Simulation summary

HSE06 run on manganese titanium sulfide Mn2TiS4 [No. 12], (010) facet, 6.6 Å film (remark: doubtful: the result may owe much to the strain of another method's geometry) finished: net magnetization = 1.43 μB/atom
PBEsol run on ThSb, (110) film, about 11 Å thick, with Ce for the outermost Th finished: net magnetization = 0.22 μB/atom
HSE06 run on Ag2Cu3Al, (001) film, about 13 Å thick (on the ordered crystal's own axes), with Co for the outermost Ag finished: net magnetization = 0.32 μB/atom
PBEsol run on lithium strontium ruthenium oxide LiSr2RuO6 [No. 87], (100) facet, 10.9 Å film finished: net magnetization = 0.10 μB/atom
r2SCAN run on intermetallic ScHfCuGa [No. 216] (remark: doubtful) finished: net magnetization = 0.22 μB/atom
HSE12s run on indium chromium sulfide InCrS3 [No. 36], two-dimensional (2D) nanosheet, 1 layer finished: net magnetization = 0.60 μB/atom
HSE06 run on intermetallic CoNi2 [No. 71], (001) facet, 3.7 Å film (remark: doubtful: the cells may be in different spin or electronic states, so their differences needn't come from the stated change) finished: net magnetization = 1.28 μB/atom
r2SCAN+rVV10 run on intermetallic ScIrCoIn [No. 216], (110) facet, 4.4 Å film finished: net magnetization = 0.35 μB/atom
r2SCAN run on intermetallic WMo2Co2 [No. 107] finished: net magnetization = 0.41 μB/atom
HSE06 run on intermetallic CrRh2Co [No. 139], (100) facet, 3.7 Å film finished: net magnetization = 2.01 μB/atom
PBEsol run on intermetallic Ir3Co4 [No. 166], (11-20) facet, 6.6 Å film finished: net magnetization = 1.07 μB/atom
BEEF-vdW run on barium cobalt nitride BaCo2N2, film with its surfaces parallel to the (101) planes, about 8 Å thick (on the ordered crystal's own axes), with Fe for the outermost Co (remark: doubtful) finished: net magnetization = 0.09 μB/atom
PBEsol run on manganese tetraboride, film with its surfaces parallel to the (010) planes, about 11 Å thick, with Ga for the outermost B (remark: doubtful) finished: net magnetization = 0.02 μB/atom
LDA run on As1 Np1 Te1 [No. 129], (100) facet, 10.1 Å film finished: net magnetization = 1.20 μB/atom
PBEsol run on cesium praseodymium cadmium telluride CsPrCdTe3 [No. 63] finished: net magnetization = 0.33 μB/atom
r2SCAN run on intermetallic Nb2MoCo [No. 225], (110) facet, 6.6 Å film finished: net magnetization = 0.30 μB/atom
PBEsol+SOC run on magnesium cobalt arsenide MgCo2As2 [No. 69] finished: net magnetization = 0.19 μB/atom
PBEsol+SOC run on chromium iron antimonide CrFeSb4 [No. 10] finished: net magnetization = 0.59 μB/atom
r2SCAN run on intermetallic Fe4RhPd4 [No. 139], (100) facet, 7.9 Å film finished: net magnetization = 1.70 μB/atom
r2SCAN run on SrMnZrN3, (110) film, about 9 Å thick (on the ordered crystal's own axes), with Pb for the outermost Sr finished: net magnetization = 0.50 μB/atom
HSE06 run on vanadium dioxide [No. 63], (110) facet, 14.0 Å film finished: net magnetization = 0.33 μB/atom
HSE06 run on FeCo2Pt [P4mm] finished: net magnetization = 1.88 μB/atom
HSEsol run on intermetallic Pd2Ni [No. 139], (100) facet, 5.4 Å film finished: net magnetization = 0.56 μB/atom
HISS run on iron(II) niobate [No. 12], (001) facet, 11.9 Å film finished: net magnetization = 0.44 μB/atom